DFT results

crystal; space group; case; theory; remark; E − E(Cmmm) [meV per atom]
orthorhombic Ta2O5; Cmmm; initial structure: P2/m; HSEsol; doubtful: it includes the strain energy of another functional's geometry; 0.02
TiMo; Pm-3m; -; WC; doubtful: it includes the strain energy of another functional's geometry; 49.64
monoclinic Ta2Se5; P2/m; -; PET-MAD-S 1.6 (machine-learned potential); -; -7.38
cubic Zr2Ag; Fd-3m; -; MEAM (force field); -; -42.26
rhombohedral LaSr; R-3m; -; MS2; doubtful: it includes the strain energy of another functional's geometry; -10.04
cubic InAu; Pm-3m; -; PET-OMat-S (machine-learned potential); -; 13.80
orthorhombic VCrO4; Cmcm; -; LDA; doubtful: it includes the strain energy of another functional's geometry; 54.49
VSi; F-43m; -; MACE-MPA-0 (machine-learned potential); -; 1280
cubic AgCo; Pm-3m; -; r2SCAN; doubtful: it includes the strain energy of another functional's geometry; 150.8
cubic AgMo; Pm-3m; -; MACE-MPA-0 (machine-learned potential); -; 461.4
L1₁-ordered CuPt; -; -; PBEsol; doubtful: it includes the strain energy of another functional's geometry; -79.16
VNbS4; I-4m2; -; PET-OMat-S (machine-learned potential); -; 101.2
rhombohedral Pt2CoFe; R3m; -; MACE-MPA-0 (machine-learned potential); -; 107.2
hexagonal InCd; P-6m2; -; LAK; doubtful: it includes the strain energy of another functional's geometry; 15.74
tetragonal Fe3Mn; P4/mmm; -; MEAM (force field); -; 8.06
orthorhombic AsTaO4; Pnna; -; MACE-MPA-0+D3(BJ) (machine-learned potential); -; -157.4
rhombohedral MnW; R-3m; -; PBE; "not the ground state; doubtful: it includes the strain energy of another functional's geometry"; 247.3
tetragonal ZnMg3O4; P4/mmm; -; PBEsol; doubtful: it includes the strain energy of another functional's geometry; 0.38
tetragonal V2S5; I4/mmm; -; PET-OMat-S (machine-learned potential); -; 72.79
orthorhombic Zr2SrPbO6; Amm2; -; MACE-MPA-0 (machine-learned potential); -; 10.78
orthorhombic Nb2O5; Pmmn; -; r2SCAN+rVV10; -; -17.60
hexagonal Co3Rh; P-6m2; -; revPBE; doubtful: it includes the strain energy of another functional's geometry; -8.72
cubic AlGa; Pm-3m; -; PBE; doubtful: it includes the strain energy of another functional's geometry; 53.70
rhombohedral FeCo; R-3m; -; r2SCAN; doubtful: it includes the strain energy of another functional's geometry; 148.1